Crystal; Space group; Functional; Result
Cr2Fe3Mn3Ti3Zr; P3m1, #156; DFT (r2SCAN); atomic volume 13.9 Å³/atom
Cu3Ga4Mn9(100) slab; P4/mmm, #123; DFT (r2SCAN); γ_surf 1.61 J/m^2
La2AlSe5; Cm; r2SCAN+rVV10; formation enthalpy -1.81 eV atom⁻¹
BrF4K3SeZr; I4mm, #107; DFT (r2SCAN); "shear modulus 10 GPa; Young's modulus of elasticity 26 GPa"
Cu5InSe4; P1; r2SCAN+rVV10; formation enthalpy -0.24 eV atom⁻¹
GeSeTe; P21/m, #11; vdW-DF3-opt2; net spin moment 0.00 Bohr magnetons per atom
FeAl2Ge; P63/mmc; DFT (r2SCAN); "density 5.47 g cm⁻³; decomposition energy (negative if stable) 116 meV per atom; atomisation energy per atom 4.00 eV atom⁻¹; DOS at EF 0.35 per eV per atom"
Fe3Mn4Mo(012) slab; Fmmm, #69; DFT (r2SCAN); γ_surf 2.24 J/m^2